At the PET-MAD-S 1.6 (machine-learned potential) level, Al2La2Sr (space group Cmmm) shows a polycrystalline shear modulus in the Voigt-Reuss-Hill approximation of 15.32 GPa, a VRH Young's modulus of 39.29 GPa, an isotropic Poisson ratio (VRH) of 0.282, a polycrystalline longitudinal sound velocity of 3.473 km s⁻¹, a polycrystalline transverse sound velocity of 1.913 km s⁻¹ and a θD from the mean sound velocity of 197.3 K. According to PET-OMat-S (machine-learned potential), AlCl6V (space group R-3) has a polycrystalline shear modulus in the Voigt-Reuss-Hill approximation of 28.81 GPa, a VRH Young's modulus of 66.76 GPa, a Γ-point frequency of the computational cell's topmost phonon branch of 315.4 cm^-1, an energy of mixing ΔE_mix (reference states: VCl3 and AlCl3, both in space group R-3c) of 13.96 meV per atom, an isotropic Poisson ratio (VRH) of 0.159 and a polycrystalline longitudinal sound velocity of 5.028 km s⁻¹. At the MACE-MPA-0 (machine-learned potential) level, Ga3BP4 (space group P-4m2) shows a polycrystalline shear modulus in the Voigt-Reuss-Hill approximation of 43.61 GPa, a VRH Young's modulus of 112.2 GPa, an elastic tensor component C11 of 144.9 GPa, an elastic tensor component C12 of 38.64 GPa, an elastic tensor component C13 of 71.37 GPa and an elastic tensor component C33 of 142.2 GPa. According to PET-OMat-S+D3(BJ) (machine-learned potential), Hg3S2Se (space group Cmc21) has a polycrystalline shear modulus in the Voigt-Reuss-Hill approximation of 14.08 GPa, a VRH Young's modulus of 38.76 GPa, an isotropic Poisson ratio (VRH) of 0.376, a polycrystalline longitudinal sound velocity of 3.054 km s⁻¹, a polycrystalline transverse sound velocity of 1.361 km s⁻¹ and a θD from the mean sound velocity of 152.2 K. At the GGA-PBEsol level, Ca3O4Zn (space group I4/mmm) shows a polycrystalline shear modulus in the Voigt-Reuss-Hill approximation of 75.81 GPa, a VRH Young's modulus of 189.3 GPa, an elastic tensor component C11 of 221.3 GPa, an elastic tensor component C12 of 62.01 GPa and an elastic tensor component C13 of 78.34 GPa. According to PET-OMAD-S (machine-learned potential), Li2BeSiSe4 (space group I-4) has a polycrystalline shear modulus in the Voigt-Reuss-Hill approximation of 18.65 GPa, a VRH Young's modulus of 48.76 GPa, an elastic tensor component C11 of 64.90 GPa, an elastic tensor component C12 of 25.15 GPa, an elastic tensor component C13 of 37.00 GPa and an elastic tensor component C33 of 51.79 GPa. According to PET-OMat-S (machine-learned potential), Cl6CsMgSb (space group P312) has a polycrystalline shear modulus in the Voigt-Reuss-Hill approximation of 5.40 GPa, a VRH Young's modulus of 14.36 GPa, an elastic tensor component C11 of 27.11 GPa, an elastic tensor component C12 of 14.96 GPa, an elastic tensor component C13 of 8.99 GPa and an elastic tensor component C33 of 14.95 GPa. At the GGA-PBEsol level, S3Sc2 (space group R-3c) shows a polycrystalline shear modulus in the Voigt-Reuss-Hill approximation of 33.99 GPa, a VRH Young's modulus of 90.26 GPa, an elastic tensor component C11 of 125.9 GPa, an elastic tensor component C12 of 69.53 GPa and an elastic tensor component C13 of 66.02 GPa. At the PET-OMAD-S (machine-learned potential) level, ordered GaSe1.75S0.25 (space group P1) shows a polycrystalline shear modulus in the Voigt-Reuss-Hill approximation of 18.31 GPa, a VRH Young's modulus of 44.21 GPa, a Γ-point frequency of the computational cell's topmost phonon branch of 370.1 cm^-1, an energy of mixing ΔE_mix (reference states: GaSe2 and GaS2, both in space group P1) of -0.218 meV per atom, an isotropic Poisson ratio (VRH) of 0.207 and a polycrystalline longitudinal sound velocity of 3.151 km s⁻¹. At the EAM (force field) level, CoFe3Ni2 (space group P4/mmm) shows a polycrystalline shear modulus in the Voigt-Reuss-Hill approximation of 48.64 GPa, a VRH Young's modulus of 130.8 GPa, an elastic tensor component C11 of 254.6 GPa, an elastic tensor component C12 of 37.82 GPa, an elastic tensor component C13 of 126.5 GPa and an elastic tensor component C33 of 169.1 GPa. At the MACE-MPA-0 (machine-learned potential) level, Bi2Ca4O2Sr (space group Pmm2) shows a polycrystalline shear modulus in the Voigt-Reuss-Hill approximation of 27.45 GPa, a VRH Young's modulus of 68.43 GPa, a Γ-point frequency of the computational cell's topmost phonon branch of 390.6 cm^-1, an energy of mixing ΔE_mix (reference states: Sr5Bi2O2 and Ca5Bi2O2, both in space group P4/mmm) of 5.629 meV per atom, an isotropic Poisson ratio (VRH) of 0.246 and a polycrystalline longitudinal sound velocity of 4.063 km s⁻¹. At the PET-MAD-S 1.6 (machine-learned potential) level, AlN3W (space group P21/m) shows a polycrystalline shear modulus in the Voigt-Reuss-Hill approximation of 36.41 GPa, a VRH Young's modulus of 91.40 GPa, an isotropic Poisson ratio (VRH) of 0.255, a polycrystalline longitudinal sound velocity of 4.159 km s⁻¹, a polycrystalline transverse sound velocity of 2.384 km s⁻¹ and a θD from the mean sound velocity of 334.4 K. According to PET-MAD-S 1.6 (machine-learned potential), Pb2Se6SnTa3 (space group P-62m) has a polycrystalline shear modulus in the Voigt-Reuss-Hill approximation of 20.28 GPa, a VRH Young's modulus of 54.33 GPa, a Γ-point frequency of the computational cell's topmost phonon branch of 254.8 cm^-1, an energy of mixing ΔE_mix (reference states: TaSnSe2 and TaPbSe2, both in space group P-6m2) of -1.736 meV per atom and an isotropic Poisson ratio (VRH) of 0.340. According to SevenNet-0 (machine-learned potential), Al3Pd2RhZr3 (space group P-62m) (remark: doubtful: it relaxed to a cell whose proportions differ from the given one's by over 8%) has a polycrystalline shear modulus in the Voigt-Reuss-Hill approximation of 23.48 GPa, a VRH Young's modulus of 66.51 GPa, an elastic tensor component C11 of 177.3 GPa, an elastic tensor component C12 of 136.0 GPa, an elastic tensor component C13 of 122.3 GPa and an elastic tensor component C33 of 127.9 GPa. At the PET-OMAD-S (machine-learned potential) level, Nb3Ta8Zr (space group C2/m) shows a polycrystalline shear modulus in the Voigt-Reuss-Hill approximation of 21.95 GPa, a VRH Young's modulus of 62.92 GPa, a Γ-point frequency of the computational cell's topmost phonon branch of 182.3 cm^-1, an energy of mixing ΔE_mix (reference states: Ta2Nb and Ta2Zr, both in space group I4/mmm) of 10.79 meV per atom, an isotropic Poisson ratio (VRH) of 0.433 and a polycrystalline longitudinal sound velocity of 3.643 km s⁻¹. According to PET-MAD-S 1.6 (machine-learned potential), Br4K2Sn (space group C2/m) has a polycrystalline shear modulus in the Voigt-Reuss-Hill approximation of 7.27 GPa, a VRH Young's modulus of 18.60 GPa, an isotropic Poisson ratio (VRH) of 0.280, a polycrystalline longitudinal sound velocity of 2.613 km s⁻¹, a polycrystalline transverse sound velocity of 1.445 km s⁻¹ and a θD from the mean sound velocity of 146.2 K.